Crystal & Symmetry & System & Functional & Remark & me* [m₀] \\
\hline
Ge2Si3 & C2/m & - & DFT (PBE) & doubtful & 0.28 \\
cubic LiBr & Fm-3m, cubic & constrained to the LiCl lattice & GLLB-SC & - & 0.35 \\